Calculations on Mn2FeGe (space group F-43m) with RPA@PBEsol (remark: doubtful: it includes the strain energy of another functional's geometry) yield a ΔHf of -0.14 eV atom⁻¹.